Computed values

| Formula | Symmetry | Functional | Formation energy [eV/atom] |
|---|---|---|---|
| orthorhombic tantalum nickel arsenide (TaNiAs) | Pnma | r2SCAN+rVV10 | -0.5 |
| tetragonal lithium yttrium molybdate | I-4 | DFT-r2SCAN | -2.6 |
| orthorhombic GeLaPtSi | Cmcm | DFT-r2SCAN | -1.1 |
| orthorhombic sodium copper arsenide (Na<sub>2</sub>CuAs) | Cmcm | HSEsol | -0.4 |